First-principles data

MN15 run on AlPSeS₂ (C2/m, no. 12) (remark: doubtful: it includes the strain energy of another functional's geometry) finished: energy of mixing from AlPSe3 and AlPS3 in the C2/m structure = 37.45 meV/atom